Within RPBE, the coincidence interface of Rh(111) with Ta-terminated WC-type TaN(0001) (matched at 16:13 surface cells, rotated by 13.9°, TaN strained by 1.5% and 1.5%) (remark: not checked against measurements; an idealized interface) is found to have a work of cleaving inside the Rh, leaving its interfacial layer attached of 2.70 J/m².